First-principles data

Formula; Space group; Functional; Magnetic moment [μB/atom]
Ba3BiN; P63/mmc; r2SCAN+rVV10; 0.00